First-principles data

According to HSE06 with spin–orbit coupling, electron transport in ZnBe$_2$Te$_3$ [Cc] has a (PF/τ)_max (300 K) of 13 ×10¹⁰ W/(m K² s), a (PF/τ)_max (600 K) of 34 ×10¹⁰ W/(m K² s) and a (PF/τ)_max (900 K) of 67 ×10¹⁰ W/(m K² s).
According to HSE06, Zn$_2$CoO$_4$ [P4$_1$22] has an ε$_∞$ of 5.90, an index of refraction of 2.43, a birefringence δ of 0.065, a below-gap reflectance of 0.174 and an electronic dipole polarizability of 10.4 Å³ per formula unit.